formula  case  functional  remark  electrostatic potential step (vacuum above minus below) [mV]
an antiparallel bilayer of GaSe-type InS on SnSe2 in AbC AccA stacking  sites lettered from the bottom, anions in capitals, strained to a common lattice  HSE06-D3(BJ) on r²SCAN+rVV10 geometries  not checked against measurements  0.1